Computed values

tetragonal AuNb5Pd4 (#123), (110) face, 5.9 Å film
functional: r²SCAN
work function Φ: 4.26 eV

trigonal BaLaSi2Zn2 (#164), (11-20) face, 8.5 Å film
functional: r2SCAN+SOC
work function Φ: 2.98 eV

double perovskite La2O6RhZn, (010) face, 11.3 Å film
functional: SOGGA
work function Φ: 4.94 eV

Sc2TaNbGe2, (001) film, about 15 Å thick
functional: HSE
work function Φ: 2.52 eV

trigonal MoNbTi (#156), (11-20) face, 6.7 Å film
functional: optB88-vdW
work function Φ: 4.20 eV

monoclinic Cu3Ni2Pt (#8), (010) face, 3.9 Å film
functional: HSE03
remark: doubtful
work function Φ: 4.42 eV

BaHfAu2Ga2 (P-6m2), (11-20) surface, 8.9 Å film
functional: WC
work function Φ: 3.18 eV

Pd8InSn2 (Immm), (001) surface, 12.1 Å film
functional: HSE
work function Φ: 4.69 eV

Rh8Pt (I4/mmm), (110) surface, 11.4 Å film
functional: TM
work function Φ: 5.20 eV

Hf2PtSi2 (P4/mbm), (100) surface, 9.5 Å film
functional: HSE03+SOC
remark: doubtful: this k-mesh is coarse for a metal
work function Φ: 3.57 eV

tetragonal Ge2Si2TaW (#123), (110) face, 6.9 Å film
functional: HSE
work function Φ: 4.31 eV

Sc4RhGa3 (P4/mmm), (110) surface, 7.0 Å film
functional: GGA-PBEsol
work function Φ: 3.96 eV